DFT results

1. amorphous InGaZnO4, Ga atom (bonded to 4 O; 2.07 Å from the defect) at an O vacancy (charge +2; the missing O was bonded to 1 Ga and 3 Zn; nearest metals Zn at 2.1 Å, Zn at 2.1 Å, Ga at 2.1 Å, Zn at 2.3 Å and Ga at 3.1 Å): LAK on r²SCAN geometries (remark: such values missed their lab check; a learned potential made the glass) ⁷¹Ga quadrupolar coupling constant C_Q 13.1 MHz